First-principles data

Calculations on Ba2ZnTe2F2 (P-4m2) with LDA (VWN) yield a mean electron mass of 0.24 electron masses.